Task: estimate the PET-OMat-S (machine-learned potential) result for PdNiIn$_{3}$ (space group No. 156).
Answer: enthalpy of formation -0.30 eV atom⁻¹

Q: What does hybrid DFT (HSE06) give for MgZnPt$_{2}$O$_{6}$ (space group No. 146)?
A: The enthalpy of formation is -1.14 eV atom⁻¹.

Q: What does OFR2 give for Mn$_{3}$FeRh$_{2}$ (space group No. 123)?
A: The enthalpy of formation is -0.11 eV atom⁻¹.

Task: estimate the SOGGA result for NbRhCo$_{4}$ (space group No. 216).
Answer: enthalpy of formation -0.17 eV atom⁻¹

Q: What does DFT-PBEsol give for YCdSi (space group P-62m)?
A: The enthalpy of formation is -0.52 eV atom⁻¹.

Q: What does hybrid DFT (HSE06) give for ZrAuGe2 (space group P4/mmm)?
A: The enthalpy of formation is -0.39 eV atom⁻¹.

Task: estimate the DFT (r2SCAN) result for Hf$_{2}$InC (hafnium indium carbide) (space group No. 160).
Answer: enthalpy of formation -0.82 eV atom⁻¹

Task: estimate the MACE-MPA-0 (machine-learned potential) result for Cu$_{3}$SbTe$_{4}$ (space group No. 121).
Answer: enthalpy of formation -0.08 eV atom⁻¹

Task: estimate the DFT-PBEsol result for SnSi5N8 (space group Pm).
Answer: enthalpy of formation -0.89 eV atom⁻¹

Task: estimate the r²SCAN+SOC result for ordered PbSe$_{0.75}$Te$_{0.25}$ (space group No. 65).
Answer: enthalpy of formation -0.52 eV atom⁻¹

Task: estimate the PBEsol+D3(BJ) result for MgCd3Zn3S7 (space group R3m) (remark: doubtful: it includes the strain energy of another functional's geometry).
Answer: enthalpy of formation -0.90 eV atom⁻¹

Q: What does DFT (LDA) give for Ba$_{3}$SrN$_{4}$I$_{2}$ (space group No. 1)?
A: The enthalpy of formation is -1.56 eV atom⁻¹.

Q: What does WC give for CaLiSn (space group No. 139)?
A: The enthalpy of formation is -0.52 eV atom⁻¹.

Task: estimate the DFT-PBEsol result for NiGeSb (space group No. 166).
Answer: enthalpy of formation -0.16 eV atom⁻¹

In experiments on MgSO4 (Cmcm), the formation enthalpy is -1284.9 kJ/mol (298 K).
Q: What does DFT (LDA) give for alpha-anhydrous magnesium sulfate?
A: The enthalpy of formation is -2.32 eV atom⁻¹.

Task: estimate the MACE-MPA-0 (machine-learned potential) result for Sr2SnO4 (space group Pbam).
Answer: enthalpy of formation -2.53 eV atom⁻¹

Task: estimate the DFT (LDA) result for ordered Ga$_{0.8}$Al$_{0.2}$N (space group No. 82) (remark: doubtful: it includes the strain energy of another functional's geometry).
Answer: enthalpy of formation -1.15 eV atom⁻¹

Q: What does DFT (r2SCAN) give for KBiSTe (space group No. 160)?
A: The enthalpy of formation is -0.82 eV atom⁻¹.

Task: estimate the DFT (LDA) result for BaCoIrO$_{6}$ (space group No. 149).
Answer: enthalpy of formation -1.68 eV atom⁻¹

Task: estimate the MS-B86bl result for InGa$_{2}$AlO$_{6}$ (space group No. 148) (remark: doubtful: the cell isn't fully relaxed).
Answer: enthalpy of formation -1.88 eV atom⁻¹

Task: estimate the hybrid DFT (HSE06) result for CaYPt4In2 (space group P-6m2).
Answer: enthalpy of formation -0.99 eV atom⁻¹

Task: estimate the DFT (r2SCAN) result for CGe2 (space group I41/amd).
Answer: enthalpy of formation 0.59 eV atom⁻¹

Task: estimate the vdW-DF2 result for Rb$_{2}$NaLiZn$_{2}$Se$_{4}$ (space group No. 21).
Answer: enthalpy of formation -1.11 eV atom⁻¹

Task: estimate the vdW-DF3-opt1 result for MgCd$_{3}$S$_{2}$Te$_{2}$ (space group No. 6) (remark: doubtful: it includes the strain energy of another functional's geometry).
Answer: enthalpy of formation -0.65 eV atom⁻¹

Q: What does MS2 give for ZnCu$_{7}$ (space group No. 225) (remark: doubtful: it includes the strain energy of another functional's geometry)?
A: The enthalpy of formation is -0.04 eV atom⁻¹.

Q: What does MS-PBEl give for HfTe (space group No. 187)?
A: The enthalpy of formation is -0.72 eV atom⁻¹.

Q: What does MS2 give for Ge3Pb5 (space group P-43m) (remark: doubtful: it includes the strain energy of another functional's geometry)?
A: The enthalpy of formation is 0.30 eV atom⁻¹.

Task: estimate the rVV10 result for Cs$_{2}$TlGaCl$_{6}$ (space group No. 225).
Answer: enthalpy of formation -1.65 eV atom⁻¹

Q: What does r²SCAN+D3(BJ)-ATM+SOC give for Cu$_{2}$SbPS$_{8}$ (space group No. 5)?
A: The enthalpy of formation is -0.17 eV atom⁻¹.

Task: estimate the PET-OMat-S (machine-learned potential) result for CsLaSTe (space group No. 160).
Answer: enthalpy of formation -1.68 eV atom⁻¹

Task: estimate the DFT-PBEsol result for quaternary Heusler MnCoNiSn.
Answer: enthalpy of formation -0.10 eV atom⁻¹

Q: What does DFT (LDA) give for ordered Sn$_{0.2}$Si$_{0.8}$C (space group No. 82) (remark: doubtful: it includes the strain energy of another functional's geometry)?
A: The enthalpy of formation is -0.02 eV atom⁻¹.